Computed values

## amorphous InGaZnO4 with 6.9 OH per nm², surface Ga atom (bonded to 3 O, and to C of the adsorbate; 1.9 Å below the adsorbate-free surface's top heavy atom) beside reacted AlMe3 (split into C2H6Al (on O) and CH3 (on Ga)), coverage 0.86 per nm²
HSE06 ΔSCF on r²SCAN+rVV10 geometries results
remark: its lab check passed, but had no case like this; one small patch, and a learned potential made the glass; the surface is metastable, as it has a lower form; other products may be lower
Ga 2p3/2 chemical shift referenced to the substrate's own Ga 2p3/2 line: -0.14 eV

## (OH + H)/GaN(10-10) (one Ga-OH bond per top Ga, one N-H bond per top N), surface Ga atom (bonded to O and 3 N; 1.7 Å below the surface's top heavy atom; one of 6 alike)
PBEsol ΔSCF on r²SCAN+rVV10 geometries results
remark: its lab check passed, but had no case like this
Ga 2p3/2 chemical shift referenced to the substrate's own Ga 2p3/2 line: 0.12 eV

## clean (010) surface of β-Ga2O3, surface Ga atom (bonded to 3 O, and to C of the adsorbate; 0.1 Å below the adsorbate-free surface's top heavy atom) beside reacted hexafluoroacetylacetone (enol) (split into C5HF6O2 (on Ga and O) and H (on O)), surface coverage 0.73 nm⁻²
r²SCAN ΔSCF on r²SCAN+rVV10 geometries results
remark: its lab check passed, but had no case like this; the surface is metastable, as it has a lower form; other products may be lower
Ga 2p3/2 chemical shift referenced to the substrate's own Ga 2p3/2 line: 0.32 eV
Ga 2p3/2 CLS in the initial-state approximation, relative to the substrate peak: 0.61 eV
final-state contribution to the Ga 2p3/2 core-level shift relative to the substrate peak: -0.29 eV

## SiO2(101) (α-cristobalite, single SiOH: 4.9 nm⁻²), Ga atom (in Cl3GaHHfO2; bonded to 2 O, and to 2 O of the surface) of the adsorbed product of the step Ga-O-H* + HfCl4 → Ga-O-HfCl3* + HCl (earlier: GaMe3 binds at O-H and loses Me as CH4, then H2O replaces the grafted group's Me with OH, releasing CH4 (twice)), surface coverage 0.61 nm⁻²
HSE06 ΔSCF on r²SCAN+rVV10 geometries results
remark: not checked against measurements; the product may have lower forms
Ga 2p3/2 binding energy shift relative to Ga bonded to 3 C in gas-phase trimethylgallium: 0.95 eV

## bare GaAs(110), surface Ga atom (bonded to 3 As; 0.7 Å below the surface's top heavy atom; one of 6 alike)
r²SCAN ΔSCF on r²SCAN+rVV10 geometries results
Ga 2p3/2 chemical shift referenced to the substrate's own Ga 2p3/2 line: 0.29 eV
Ga 2p3/2 CLS in the initial-state approximation, relative to the substrate peak: 0.15 eV
final-state contribution to the Ga 2p3/2 core-level shift relative to the substrate peak: 0.14 eV